First-principles data

Cs2HI3Cl2 (C2/m)
functional: r2SCAN
D_calc: 3.65 g/cm3
signed distance to the hull of all other phases (positive above): 46 meV/atom
cohesive energy: 2.42 eV atom⁻¹

PbTi4Cl4 (P-3m1)
functional: optB86b-vdW
D_calc: 4.77 g/cm3
signed distance to the hull of all other phases (positive above): 65 meV/atom
total density of states (TDOS) at EF: 0.28 per eV per atom

Li2TcSi3 (P63/mmc)
functional: r2SCAN
D_calc: 3.70 g/cm3
signed distance to the hull of all other phases (positive above): 172 meV/atom
cohesive energy: 4.12 eV atom⁻¹
total density of states (TDOS) at EF: 0.43 per eV per atom

rhenium dioxide (P42/mnm)
functional: r2SCAN
D_calc: 11.18 g/cm3
signed distance to the hull of all other phases (positive above): 145 meV/atom
cohesive energy: 5.91 eV atom⁻¹
total density of states (TDOS) at EF: 0.39 per eV per atom
experiment: ReO2 (phase not stated): density 11.4 g/cm³ (orthorhombic)

orthorhombic silver sulphate
functional: r2SCAN
D_calc: 5.40 g/cm3
cohesive energy: 3.85 eV atom⁻¹
experiment: density 5.45 g/cm³ (orthorhombic, 302.4 K)

bismoclite (bismuth chloride oxide)
functional: r2SCAN+D4
D_calc: 7.70 g/cm3
signed distance to the hull of all other phases (positive above): -112 meV/atom
experiment: density 7.72 g/cm³ (tetragonal, 298 K)

Ti6MoGe (R-3m)
functional: r2SCAN
D_calc: 5.78 g/cm3
signed distance to the hull of all other phases (positive above): 145 meV/atom
cohesive energy: 4.84 eV atom⁻¹
total density of states (TDOS) at EF: 0.80 per eV per atom

zirconium trisulfide (P21/m)
functional: r2SCAN+rVV10
D_calc: 3.72 g/cm3
signed distance to the hull of all other phases (positive above): -92 meV/atom
cohesive energy: 5.24 eV atom⁻¹
experiment: density 3.66 g/cm³ (monoclinic, 298 K)

Li2AgBiSe3 (Cc)
functional: r2SCAN+rVV10
D_calc: 5.85 g/cm3
signed distance to the hull of all other phases (positive above): 67 meV/atom
cohesive energy: 3.17 eV atom⁻¹

YO(IO3) (Pca21)
functional: r2SCAN
D_calc: 5.48 g/cm3
signed distance to the hull of all other phases (positive above): 3 meV/atom
cohesive energy: 4.67 eV atom⁻¹

Li3PdHF2 (P-6m2)
functional: r2SCAN
D_calc: 4.01 g/cm3
cohesive energy: 3.71 eV atom⁻¹
total density of states (TDOS) at EF: 0.072 per eV per atom

stibioclaudetite (SbAsO3) (P21/c)
functional: r2SCAN+rVV10
D_calc: 5.12 g/cm3
signed distance to the hull of all other phases (positive above): -15 meV/atom
cohesive energy: 4.27 eV atom⁻¹